NbPt₂S₃Se₃ (Cm) by rev-vdW-DF2 → ΔE_f -0.6 eV/atom
Y₃Ni₄As₄ (Immm) by r2SCAN+rVV10 → ΔE_f -1.1 eV/atom
Sr₃Ca₃As₄Bi₂ (P-62m) by DFT-LDA (remark: doubtful: it includes the strain energy of another functional's geometry) → ΔE_f -1.0 eV/atom
YCr2Ga2 (I4/mmm) by r2SCAN meta-GGA (remark: doubtful: it includes the strain energy of another functional's geometry) → ΔE_f -0.3 eV/atom
Sc2RuCu (Fm-3m) by r2SCAN meta-GGA → ΔE_f -0.5 eV/atom
NaRhS₂ (P-3m1) by PET-OMat-S (machine-learned potential) → ΔE_f -0.8 eV/atom
CaPb₂Te₃ (C2/m) by DFT (PBEsol) → ΔE_f -0.8 eV/atom
U₂Ir₂Sn (P4/mbm) by PET-OMat-S (machine-learned potential) → ΔE_f -0.5 eV/atom
C₆H₆IN (P2₁/m) by rVV10 → ΔE_f -0.1 eV/atom
Cu₄Ba₂SrCaBi₄ (C2/m) by AM05 (remark: doubtful: it includes the strain energy of another functional's geometry) → ΔE_f -0.5 eV/atom
Cs₂NiF₅ (P4/mmm) by r2SCAN+rVV10 → ΔE_f -2.6 eV/atom
Cr₃Hf₂Ta₃C₈ (P2/m) by MACE-MPA-0 (machine-learned potential) → ΔE_f -0.5 eV/atom
Ba₂ScAuS₆ (Fm-3m) by MACE-MPA-0 (machine-learned potential) → ΔE_f -1.1 eV/atom
Cs2OsCl2Br4 (I4/mmm) by BLYP (remark: doubtful: it includes the strain energy of another functional's geometry) → ΔE_f -1.3 eV/atom
Mg₃WNi₁₂ (P4/mmm) by r2SCAN meta-GGA → ΔE_f -0.1 eV/atom
Nb3Mo2Cu (P4/mmm) by PET-OMat-S (machine-learned potential) → ΔE_f 0.0 eV/atom
ZrHf3SSe7 (Cm) by MACE-MPA-0 (machine-learned potential) (remark: doubtful: it includes the strain energy of another functional's geometry) → ΔE_f -1.4 eV/atom
Ca₂Ir₂Pb (Immm) by OFR2 (remark: doubtful: it includes the strain energy of another functional's geometry) → ΔE_f -0.4 eV/atom
ReSSe (R3m) by WC (remark: doubtful: it includes the strain energy of another functional's geometry) → ΔE_f -0.2 eV/atom
Lu₂Cu₂S₅ (P4₂/m) by PET-OMat-S (machine-learned potential) → ΔE_f -1.1 eV/atom
Hf₂Co (I4/mcm) by DFT (PBEsol) → ΔE_f -0.3 eV/atom
Au₃Zn (Immm) by optB86b-vdW → ΔE_f -0.1 eV/atom
RhNi₂Pt₂ (C2/m) by SCAN+rVV10 (remark: doubtful: it includes the strain energy of another functional's geometry) → ΔE_f -0.1 eV/atom
Cr₃Mn (Cmcm) by DFT (PBEsol) → ΔE_f 0.0 eV/atom
Na2BaSiSe4 (I-42m) by rSCAN (remark: doubtful: it includes the strain energy of another functional's geometry) → ΔE_f -1.4 eV/atom
In₂Al₅As₆P (R3m) by WC (remark: doubtful: it includes the strain energy of another functional's geometry) → ΔE_f -0.4 eV/atom
Na₄TeO₅ (I4) by DFT (PBEsol) → ΔE_f -1.5 eV/atom
Sr2LuNbO6 (C2/m) by DFT-LDA (remark: doubtful: it includes the strain energy of another functional's geometry) → ΔE_f -3.5 eV/atom
BaYAlO₄ (Imma) by DFT (PBEsol) → ΔE_f -3.0 eV/atom
W₃CrMn₈ (P3m1) by MACE-MPA-0 (machine-learned potential) → ΔE_f -0.1 eV/atom
In₂SnC (P6₃/mmc) by HSE06 hybrid DFT → ΔE_f 0.7 eV/atom
Ta₃Au₂ (I4/mmm) by AM05 (remark: doubtful: it includes the strain energy of another functional's geometry) → ΔE_f -0.2 eV/atom